Computed values

Compound & Symmetry & System & Functional & Remark & Result \\
\hline
Ir atom inserted into amorphous TiSi2O6 & - & charge +3, Fermi level at mid-gap, mean over cells' lowest sites & PBEsol on r2SCAN geometries & not checked against measurements; a learned potential made the glass; the glass settled further in some cells & E_sol (ref. bulk Ir) 4.87 eV; solution energy (atomic Ir reference) -3.50 eV \\
pristine hexagonal La2O3(0001) & - & band of the Hf-O stretch of O bonded to Hf and two La (one mode per cell) at the reacting site after the step HfCl4 → HfCl3* + Cl*, 1.2 nm² cell & GGA-PBEsol & such values missed their lab check in r2SCAN+rVV10; other bonds also changed, which the equation doesn't show; the product may have lower forms & harmonic vibrational frequency 684 cm⁻¹ \\
Pt on Nb's site in amorphous NbN & - & mean over sites & RPBE on r2SCAN geometries & not checked against measurements; a learned potential made the glass; some hops don't start from their lowest state; some hops differ from the host atom's; sites were chosen for an easy hop of the host's atom & solute–vacancy binding energy for an adjacent Nb vacancy (positive = attraction) -0.23 eV; vacancy-assisted diffusion activation energy measured from the Nb self-diffusion value (difference of migration barriers, less the binding to the vacancy) -1.05 eV \\
aqueous [Hf(C6H5O)(OH)3(H2O)2] & - & distorted octahedral, singlet, ligand bound by 1 phenolic O; ligand, in any protonation state: phenolate & B3LYP-D4/C-PCM with no outer waters & - & bond length from Hf to the phenolic O of the ligand 2.051 Å; shortest Hf–O(hydroxo) bond distance 2.016 Å; longest Hf–OH bond length 2.029 Å; min. Hf–water bond length 2.343 Å; greatest hafnium–oxygen bond length to an aqua ligand 2.354 Å \\
wurtzite GaN & P6_3mc & P incorporated on the N sublattice next to a Ga interstitial (P_N–Ga_i), net spin 0 μB at charge +3 and 1 μB at charge +2, in a metastable form at charge +3 & HSE & one charge is never the lowest (negative U) & trap level Et − Ev (2+/3+) 1.88 eV; trap depth Ec − Et (2+/3+) 1.33 eV \\
BN & F-43m & vanadium incorporated on the B sublattice, charge 0, spin 1, about Td symmetry, nucleus: V with 4 N at 1.83 Å, part of the defect and with the most spin & DD-PBE0 on HSE06 geometries & - & site spin magnetisation (Voronoi-cell integration) 1.787 electrons \\
three-step thermal ALD of Mo5Si3 with MoF5, Si2Cl6 and H2 pulses, in that order, on Si-terminated Mo5Si3(110) & - & doses: 10 Pa for 2 s then 100 Pa for 10 s then 100 Pa for 10 s, with 5 s purges & a mean-field microkinetic model on rev-vdW-DF2 (worse than guessing on published processes) & this model missed its lab check; growth from the precursor alone may be false; saturation is unsure, as dense layers rebuild the surface; self-limited growth, off the film's composition & net growth per cycle (GPC) of Mo at 400 °C 0.21 atoms/nm²; net growth per cycle (GPC) of Si at 400 °C 0.00 atoms/nm² \\
protolytic elimination of CH4 from Al(CH3)2(NH2) + NH3 to form Al(CH3)(NH2)2 in the gas phase & - & - & ωB97M-V//ωB97X-D3(BJ) & this method missed its lab check on activation energies & 298 K activation enthalpy for the singlet channel measured from the separated-reactant asymptote 38.3 kJ/mol \\
dissociation of adsorbed H2 into 2 adsorbed H on Ru(0001) precovered with 3.1 N,N'-dimethylacetamidinate per nm² & - & 1.59 nm² cell, Me-amd: N,N'-dimethylacetamidinate & RPBE//rev-vdW-DF2 & not checked against measurements; an adsorbed state may be short-lived & surface reaction energy ΔE, each adsorbate in its own cell -0.80 eV \\
CuI & F-43m & in tension along [100], other stresses relaxed & r²SCAN & - & smallest Christoffel matrix eigenvalue ρv² over all directions at 22.5% tensile strain 2.0 GPa; smallest Christoffel matrix eigenvalue ρv² over all directions at 27.5% tensile strain 1.0 GPa \\
vacuum-separated Hf0.5Zr0.5O2 (-111) slab containing 6 cation layers and constructed from the monoclinic structure (space group P21/c) & - & Hf and Zr in alternate planes, with 2 H2O taken up on each face, doped with 2 Y for Hf and 1 O vacancy per 44 Å² cell, dopants in the outermost cation layer at the face with the higher vacuum level before doping & r2SCAN+rVV10 & not checked against measurements; sensitive to the arrangement of H; the k-mesh can miss a band edge & E_vac − E_VBM at the face with the higher vacuum level before doping 5.14 eV; ionisation energy at the face with the lower vacuum level before doping 6.58 eV; EA on the side with the higher vacuum level before dopant incorporation 0.80 eV; electron affinity at the face with the lower pre-doping vacuum level 2.23 eV; computed bandgap (counting any surface states) 4.35 eV \\
amorphous indium-gallium oxide (1:2 In:Ga) & - & O atom (bonded to 3 Ga; 3.25 Å from the defect) at an O vacancy (charge +2; the missing O was bonded to 3 Ga; nearest metals Ga at 2.2 Å, Ga at 2.6 Å, Ga at 2.6 Å, Ga at 3.1 Å and Ga at 3.2 Å) & LAK on r2SCAN geometries & such values missed their lab check; a learned potential made the glass; includes a lasting rearrangement of the glass & ¹⁷O quadrupole coupling C_Q (eQV_zz/h) 5.00 MHz \\